Computed values

DFT-r2SCAN predicts that a Ga atom (neighbours O at 1.79, 1.82, 1.86 and 1.89 Å; nearest metal Zn at 2.78 Å; 2.76 Å from the defect) at interstitial H (charge 0; as H on metal; nearest metals Zn at 1.8 Å, Ga at 2.8 Å, Zn at 2.9 Å, Zn at 3.0 Å and Zn at 3.2 Å) in amorphous mixed oxide of indium, gallium and zinc in the atomic proportions 1:3:6 (remark: a learned potential made the glass; the structure isn't a minimum in HSE06; this form is never the stable one in HSE06) has a spin-up minus spin-down s-electron count in the atomic PAW sphere of -0.001 electrons, a p contribution to the atom's net spin in its projector augmented-wave (PAW) sphere of -0.002 electrons and a l = 2 spin population in the atom's PAW augmentation sphere of -0.001 electrons.
ωB97M-V//ωB97X-D3(BJ) gives the loss of OH from Zr(OH)3 to give Zr(OH)2 in the gas phase (remark: not checked against measurements; a ground state's spin is unsure) a D_0 of 5.75 eV.
PBE0-D3(BJ)//ωB97X-D3(BJ) gives the gas-phase dissociative electron attachment e⁻ + MePO3H2 → PO(OH)2 + CH3⁻ (parent molecule: methylphosphonic acid) (remark: not checked against measurements) a minimum energy thermochemically required for the reaction at 0 K of 3.93 eV.
DFT (LDA) predicts that zinc blende AlN with Nd on 33.3% of the cation sites (stress-free, one quasi-random Al32Nd16N48 cell) (remark: not checked against measurements) has a unit-cell dimension a of 4.669 Å.
ωB97M-V/SMD//B3LYP-D4 gives the aqueous cleavage of the P-O bond of PO(OH)2-OPO(OH)2 (a cluster model of phosphosilicate glass) by HF (3 further explicit waters, etchant at 1 mol/L, associative path) (remark: this method missed its lab check) a ΔG‡ component at 25 °C from the electronic energy in vacuum of 124.6 kJ mol⁻¹, a continuum solvation correction ΔΔG_solv to the free-energy barrier at 25 °C of -52.6 kJ mol⁻¹, a vibrational zero-point term in the activation Gibbs energy at T = 25 °C of 6.2 kJ mol⁻¹, a thermal enthalpy contribution to the Gibbs free energy of activation at 25 °C of -1.2 kJ mol⁻¹ and a −TΔ‡S (25 °C) of 2.7 kJ mol⁻¹.
DFT-r2SCAN predicts that Au grain-boundary self-diffusion along the Σ9(221)[1-10] symmetric tilt boundary of fcc Au (remark: this method missed its lab check) has a vacancy formation energy of Au of 0.37 eV and an E_f(Au_i) of 0.77 eV.
rev-vdW-DF2 on r²SCAN+rVV10 geometries predicts that the reaction Si-O + NH3 → Si-NH2 + H-O of one molecule with one Si-O bond in fluorinated silica glass (SiOF) at 7 at.% F (simulated as Si36F8O68) (single reaction site chosen for low ETS and low E_product, 1.63 Å bond, first shell of attacked Si: 4 O, of leaving O: 2 Si, θ(Si–O–Si) = 123°) (remark: barely checked against measurements; the glass is a bond-switching model; probably about 0.2 eV too low, to judge by coupled cluster on molecules) has a transition state energy ETS (referenced to the free gas and pristine glass) of 0.28 eV.
DFT-PBEsol gives MgCu2 (space group Fd-3m) (r2SCAN structure) an average carrier speed at the Fermi level of 9.20 ×10⁵ m/s.
r²SCAN+rVV10 predicts that the reaction Si-O + H2O → Si-OH + H-O of one molecule with one Si-O bond in amorphous HfSiO4 (at one 1.65 Å bond picked for a low transition state, with the attacked Si bonded to 4 O, and the leaving O to 1 Si and 2 Hf at angles of 102° and 127° to the bond, at the transition state) (remark: a learned potential made the glass; other bonds change too; the highest of 2 saddles; the attacked bond doesn't fully break; a higher saddle may lie on the way) has a QTAIM charge of the attacked Si center of 3.21 e, an atoms-in-molecules (AIM) net charge of the leaving oxygen of -1.45 e, a Bader effective charge of the O atom originating from the molecule of -1.31 e and a partial charge (Bader) on the transferred H of 0.69 e.
r²SCAN on HSE06 geometries predicts that As on Si's site in alpha-quartz SiO2 (space group P3221) (charge 0, spin 1/2, about C2 symmetry, nucleus: O with 1 Si at 1.62 Å and 1 As at 1.82 Å, 1.82 Å from the atom with the most spin, mean of 2 alike) (remark: this charge is never the stable one; in a test radical the isotropic part was over 25% off the all-electron value) has an isotropic hyperfine interaction with the oxygen-17 nucleus of -138 MHz and a ¹⁷O anisotropic hfi parameter (A∥ − a)/2 of -40.4 MHz.
scalar-relativistic LDA gives the Cu + Ru system (two neutral atoms in free space) (lowest electronic state found, relative to the separated-atom limit) (remark: not checked against measurements) an interatomic potential at 2.2 Å of -2.858 eV.
r²SCAN + Boltzmann transport with a constant mean free path gives Mo2As3 (space group C2/m, monoclinic) (r2SCAN-optimized geometry with lattice parameters b < c < a) (remark: this method missed its lab check; a component's sign depends on the scattering that is assumed; the bands' parts of the mean Hall coefficient nearly cancel, so unequal scattering could change even its sign; so anisotropic that a polycrystal's value can lie far from the mean) a low-field ordinary Hall constant at 295 K, averaged over field directions (positive if hole-like) of 4.07 ×10⁻¹⁰ m³/C.